Compound & Space group & Case & Theory & Remark & Result \\
\hline
Zn3InAlS6 & R3 & - & PBEsol+D3(BJ) & doubtful: it includes the strain energy of another functional's geometry & enthalpy of formation -0.86 eV/atom \\
Li$_{7}$O$_{2}$Cl$_{3}$ & I4/mmm & under 6 GPa & HSE06 & - & calculated lowest direct bandgap 6.918 eV \\
Ba$_{2}$IrZnN & P4/mmm & [110] axis strained uniaxially by -2% & HSE06 & without LO-TO splitting & highest Γ-point phonon frequency 793 1/cm \\
TaPt$_{2}$SSe$_{5}$ & P3m1 & under 2 GPa & r2SCAN+D3(BJ) & - & lowest q = 0 optical phonon frequency ν$_{opt}$ (minus sign if imaginary) 27.16 1/cm \\
ordered Hf$_{0.75}$Zr$_{0.25}$Pd$_{2}$ & Immm & - & PBEsol & - & density of states within about 0.4 eV of the Fermi energy 0.551 states/eV per atom; highest Γ-point phonon frequency of the simulation cell 195.3 1/cm; ΔH$_{mix}$ relative to HfPd$_{2}$ (I4/mmm) and ZrPd$_{2}$ (I4/mmm) -0.071 meV/atom \\
PbZnS$_{2}$ & Pmn2$_{1}$ & - & LDA & without LO-TO splitting & highest Γ-point phonon frequency 361 1/cm \\
Na$_{2}$CdPbO$_{4}$ & I$\bar{4}$2m & - & SevenNet-0 (machine-learned potential) & - & second-order elastic constant C$_{44}$ 19.02 GPa; ν$_{VRH}$ 0.379 \\
ordered Mg$_{0.5}$Zn$_{0.5}$O & P4/mmm & [110] axis strained uniaxially by -3% & r2SCAN & - & average Poisson strain 1.021 % \\
La$_{3}$TlZn$_{2}$ & P$\bar{3}$m1 & - & LDA & doubtful: it includes the strain energy of another functional's geometry & ΔH$_{mix}$ relative to LaTl (Pm$\bar{3}$m) and LaZn (Pm$\bar{3}$m) 23.08 meV/atom \\
MgCd2O3 & P-3m1 & +1.5% biaxial strain in the (0001) plane & GLLB-SC & - & calculated band gap E$_{g}$ 2.00 eV \\
AgRhCu$_{3}$ & P2/m & - & r2SCAN & - & atomic volume 13.3 Å3/atom \\
V$_{2}$In & I4/mmm & [001] axis strained uniaxially by +3% & r2SCAN+rVV10 & - & product of resistivity and electron mean free path in the ab plane 8.931 10⁻¹⁶ Ω m²; ρλ along the c-axis 56.70 10⁻¹⁶ Ω m²; strain-induced change in total energy 7.146 meV/atom; uniaxial stress (tension positive) 4.760 GPa \\
BaCaMg & I4mm & biaxially strained by +2% in the (110) plane & r2SCAN & - & lowest q = 0 optical phonon frequency ν$_{opt}$ (minus sign if imaginary) 81.05 1/cm \\
In$_{2}$Al$_{3}$GaAs$_{4}$P$_{2}$ & Cm & - & PBEsol & without LO-TO splitting & highest Γ-point phonon frequency 382 1/cm \\
BaPdNiAl & R3m & - & MACE-MPA-0 (machine-learned potential) & - & lowest q = 0 optical phonon frequency ν$_{opt}$ (minus sign if imaginary) 51.68 1/cm \\
InGa3AlP5 & R3m & - & HSE06 & - & enthalpy of formation -0.50 eV/atom \\
YTeH & C2/m & - & TASK & doubtful & directional harmonic mean hole mass ⟨1/m$_{h}$*⟩⁻¹ 1.370 m_e \\
LaPdNiP$_{2}$ & I$\bar{4}$m2 & - & PBEsol & without LO-TO splitting & highest Γ-point phonon frequency 346 1/cm \\
LaCoSi$_{3}$ & I4mm & - & PBEsol & - & ρλ along the c-axis 20.57 10⁻¹⁶ Ω m² \\
Au$_{2}$CdGeSe$_{2}$S$_{2}$ & P1 & - & MACE-MPA-0 (machine-learned potential) & - & Voigt–Reuss–Hill shear modulus 9.60 GPa; E$_{VRH}$ 24.61 GPa; ν$_{VRH}$ 0.282; longitudinal wave velocity of the polycrystalline aggregate 2.244 km/s; aggregate shear-wave velocity V$_{S}$ 1.237 km/s; elastic Debye temperature θ$_{D}$ 137.7 K \\
W2Ru3Pt3 & P-6m2 & - & PBEsol & - & enthalpy of formation -0.20 eV/atom \\
MgCdSi$_{2}$P$_{4}$ & I$\bar{4}$ & - & LDA & without LO-TO splitting & highest Γ-point phonon frequency 491 1/cm \\
ordered Sr$_{0.5}$Ca$_{0.5}$O & R$\bar{3}$m & - & LDA (VWN) & - & conduction-band effective mass 0.53 m_e \\
CaSnSe2 & R-3m & - & mTASK & - & conduction-band effective mass 0.30 m_e \\
Sc2In3Ga3N8 & P3m1 & - & Hartree-Fock & - & lowest q = 0 optical phonon frequency ν$_{opt}$ (minus sign if imaginary) 50.56 1/cm \\
Ni5ZnSe & P4/mmm & - & LDA & doubtful: the average over energy may be far from the value at the Fermi level itself, and can even change the other way & density of states within about 0.2 eV of the Fermi energy 0.470 states/eV per atom \\
Rb3Sc3TeSe5 & Cm & - & r2SCAN+D3(BJ)-ATM & - & directional harmonic mean hole mass ⟨1/m$_{h}$*⟩⁻¹ 0.407 m_e; ΔH$_{mix}$ relative to RbScTe$_{2}$ (R$\bar{3}$m) and RbScSe$_{2}$ (R$\bar{3}$m) 10.70 meV/atom \\
GeSn$_{4}$C & Cm & under 3 GPa & v2-sregTM & - & density of states within about 0.2 eV of the Fermi energy 0.128 states/eV per atom \\
Li2InGaSe2Te2 & C2 & - & PBEsol & - & incompressibility 31 GPa \\
Ca$_{4}$NSbTe & Cmcm & - & PBEsol & - & directional harmonic mean hole mass ⟨1/m$_{h}$*⟩⁻¹ 0.251 m_e; Voigt–Reuss–Hill shear modulus 32.25 GPa; E$_{VRH}$ 79.70 GPa; ν$_{VRH}$ 0.236; longitudinal wave velocity of the polycrystalline aggregate 4.843 km/s \\
Pb2Zn4S5Se & R3m & - & r2SCAN & - & conduction-band effective mass 0.78 m_e \\
CdHg3Te4 & R3m & - & HSE06 & - & atomic volume 35.3 Å3/atom \\